Calculated properties

L11 PtCu, +1% [0001] uniaxial strain by PET-OMat-S (machine-learned potential) -> atomic volume 14.0 Å³ per atom
Hf3Ru2CoAs3 (space group Amm2), +1.5% biaxial strain in the (001) plane by GGA-PBEsol -> density of states within about 0.2 eV of the Fermi energy 0.465 states/eV per atom
chalcopyrite CuGaSe$_2$, -1% [110] uniaxial strain by PBE+rVV10L -> calculated direct gap E$_g$,dir 0.212 eV [observed: unstrained CuGaSe2 (chalcopyrite, I-42d): band gap 1.68 eV (300 K)]
ZnGeI$_4$, two-dimensional (2D) nanosheet by GGA-PBEsol -> enthalpy of formation -0.61 eV per atom
ordered Mg$_{0.4}$Zn$_{0.6}$S$_{0.6}$Se$_{0.4}$ (space group R3m, No. 160) by GGA-PBE -> density ρ 3.647 g/cm3, average nearest-neighbor distance ⟨d$_{NN}$⟩ 2.419 Å, cell parameter a 4.001 Å, cell parameter along the c axis 49.16 Å, average of the 4 shortest interatomic distances from the Mg site 2.494 Å
CoAu$_2$AgSn$_4$ (space group P2/m, No. 10) by DFT-LDA -> net spin moment 0.00 μ_B/atom
Fe4GdMg (space group F-43m) by PET-OMat-S (machine-learned potential) (remark: not the ground state) -> atomic volume 15.0 Å³ per atom
Si$_3$TiO$_8$ (space group Cmmm, No. 65) by GGA-PBE -> density ρ 3.378 g/cm3, average nearest-neighbor distance ⟨d$_{NN}$⟩ 1.742 Å, cell parameter a 5.312 Å, length of lattice vector b 10.20 Å, cell parameter along the c axis 4.720 Å, average of the 8 shortest interatomic distances from the Si site 2.216 Å